DFT results

- CdMgZn2S4 (P3m1), neutral Zn vacancy (site 1 of 2), 32-atom cell: PBEsol (remark: doubtful: the moment doesn't fit the electron count, so bands are partly filled on this k-mesh) net spin moment of the cell 1.559 μB, largest spin moment on one atom 0.218 μB
- Ta3NbO10 (tantalum niobium oxide) (Amm2), neutral tantalum vacancy (V(Ta)) (site 1 of 3), periodic cell with 28 atoms: PW91 net spin moment of the cell 5.001 μB, largest spin moment on one atom 0.819 μB
- HfSnS3Se (P3m1), neutral sulfur vacancy (V(S)) (site 2 of 3), periodic cell with 24 atoms: PBE+D3(BJ) (remark: doubtful: the moment doesn't fit the electron count, so bands are partly filled on this k-mesh) net spin moment of the cell 1.534 μB, largest spin moment on one atom 0.215 μB
- chalcopyrite magnesium silicon nitride, antimony substitutional on magnesium (Sb(Mg)), 1/10 substitution: MS2 net spin moment of the cell 0.926 μB, largest spin moment on one atom 0.223 μB